Computed values

Compound & Symmetry & Case & lab value & Functional & Remark & Result \\
\hline
Sc6SbO12 & R-3, no. 148 & - & - & r²SCAN & - & mean phonon frequency (Sc) 236 cm-1; mean phonon frequency (Sb) 232 cm-1; mean phonon frequency (O) 420 cm-1 \\
SrYAgSe2S & Cmcm, no. 63 & free holes & - & r²SCAN + spin-orbit coupling & - & Seebeck coefficient at 900 K (doping 1e+18 per cm³) 680 μV/K; Seebeck coefficient at 900 K (doping 1e+19 per cm³) 482 μV/K; Seebeck coefficient at 900 K (doping 1e+20 per cm³) 291 μV/K; Seebeck coefficient at 900 K (doping 1e+21 per cm³) 135 μV/K \\
CsSnSe3 & P-1, no. 2 & n-type carriers & - & HSE06 + spin-orbit coupling & - & highest power factor over relaxation time (with a coefficient of at least 100 microvolt per K, 300 K) 4.8 ×10¹⁰ W/(m K² s) \\
RbAu3Se2 & P-3m1, no. 164 & - & - & r²SCAN+rVV10 & - & rms displacement along one axis at 0 K (Rb) 0.061 Å; rms displacement along one axis at 0 K (Au) 0.045 Å; rms displacement along one axis at 0 K (Se) 0.047 Å \\
CaPdP2O7 & Imma & - & - & r²SCAN & - & mean on site force constant (Ca) 102 N/m; mean on site force constant (Pd) 348 N/m; mean on site force constant (P) 990 N/m; mean on site force constant (O) 364 N/m \\
LaSnSbO6 & P312, no. 149 & - & - & r²SCAN & - & Frohlich coupling (hole) 6.8; Frohlich coupling (electron) 2.2 \\
Ag4Au4In & I4/mmm, no. 139 & - & - & r²SCAN & without LO-TO splitting & highest zone-center phonon frequency 141 cm⁻¹ \\
pharmacolite (CaHAsO4·2H2O) & - & - & refractive index = 1.589 (pharmacolite, at 589 nm, single listed value) & r²SCAN and r²SCAN+rVV10 & - & electronic permittivity 2.61; ionic permittivity 3.87; refractive index 1.62; birefringence 0.016; reflectance below the gap 0.055; electronic polarisability 10.5 Å³ per formula unit \\